ZrHfO4 in Pc, Sr replacing Hf, spin state with total moment 1 μB for defect charge -1 and 0 μB for defect charge -2
functional: HSE06 + one-dimensional multiphonon theory
remark: one charge is never the lowest (negative U); the host also self-traps holes; from an extrapolated curve; near or past the s-wave limit, so it only shows fast capture; such values missed their lab check badly, and real capture can be far faster
direct multiphonon hole capture cross-section at room temperature, charge state -2: 1e-13 cm²
direct multiphonon hole capture cross-section at 150 K, charge state -2: 2.3e-13 cm²
direct multiphonon hole capture cross-section at 450 K, charge state -2: 6.5e-14 cm²
nonradiative hole capture coefficient at room temperature, direct multiphonon emission, for a centre initially in charge state -2: 7.8e-07 cm³/s
local Arrhenius activation energy of the cross-section for capturing a hole at charge -2, near 300 K: -0.03 eV

GaN, complex formed by Cd replacing Ga and Sn replacing Ga, charge +1, spin 1/2, about Cs symmetry, nucleus: Ga with 4 N at 1.93 to 1.95 Å, 1.95 Å from the atom with the most spin
functional: hybrid DFT (HSE06)
remark: the isotropic part lacks core polarization
gallium-69 hyperfine parameter along the principal axis of weakest coupling: -88.0 MHz
⁶⁹Ga A-tensor eigenvalue of intermediate magnitude: -92.1 MHz
principal value of A(⁶⁹Ga) with the greatest magnitude: -92.4 MHz